{"formula": "SrAu2Sn2", "sg": "P4/nmm", "xc": "DFT (r2SCAN)", "net spin moment [Bohr magnetons per atom]": 0.0}
{"formula": "CsSn2I5", "sg": "C2/m", "xc": "r2SCAN+rVV10", "ε(0)": 47}